Formula	Symmetry	System	Method	Computed band gap [eV]
rhombohedral Co3Ni2(10-11) surface	R-3m	slab thickness = 8.5 Å	N12	0.0